Formula, Space group, Method, Energy of formation [eV/atom]
monoclinic ScTeS, C2/m, r²SCAN, -1.47
orthorhombic BaCaCo₂Si₂, Pmma, r²SCAN, -0.43
rhombohedral NaLi₂In₃Rh₄F₂₄, R-3, r²SCAN, -2.37
monoclinic Bi₂ZnTiMoO₉, C2, r2SCAN+rVV10, -2.07
triclinic W₃PoTe₁₂O₄₈, P1, r2SCANh, -1.13
monoclinic LuScAl₁₉B₄₂, Pm, r²SCAN, -0.11
orthorhombic Cs₄GeSiAs₄, I222, r²SCAN, -0.58
K2SnO2, P-1, r²SCAN, -1.56
Rb2MgSiS4, I-42m, r2SCAN+rVV10, -1.37
beta-thorium diarsenide, -, r²SCAN, -1.21
Zr4Pt13Au3, C2/m, r²SCAN, -0.88
T′-Nd2CuO4, I4/mmm, r²SCAN, -2.83